O vacancy holding one H in amorphous In-Zn oxide (In:Zn = 2:1), charge +1, with H bonded to In at 1.79 Å, In at 2.20 Å, and 2.77 Å from the nearest O
functional: DFT (r2SCAN)
remark: a learned potential made the glass; this method's wavenumbers just missed their lab check
highest harmonic wavenumber of H: 1597 cm-1
Bader charge of H: -0.44 e

interstitial H in amorphous In-Ga oxide (In:Ga = 1:5), charge -1, with H bonded to Ga at 1.69 Å, Ga at 1.83 Å, and 2.31 Å from the nearest O
functional: DFT (r2SCAN)
remark: a learned potential made the glass; this method's wavenumbers just missed their lab check
highest harmonic wavenumber of H: 1580 cm-1
Bader charge of H: -0.51 e

an O vacancy holding one H in amorphous Ga2O3, charge +1, with H bonded to Ga at 1.64 Å, Ga at 1.85 Å, and 2.54 Å from the nearest O
functional: DFT (r2SCAN)
remark: a learned potential made the glass; this method's wavenumbers just missed their lab check
highest harmonic wavenumber of H: 1664 cm-1
Bader charge of H: -0.46 e

oxygen vacancy occupied by one hydrogen atom in low-density amorphous InGaZnO$_{4}$ (ρ = 4.75 g/cm³), charge -1, with H bonded to Ga at 1.65 Å, In at 1.96 Å, and 2.78 Å from the nearest O
functional: DFT (r2SCAN)
remark: a learned potential made the glass; this method's wavenumbers just missed their lab check
highest harmonic wavenumber of H: 1584 cm-1
Bader charge of H: -0.45 e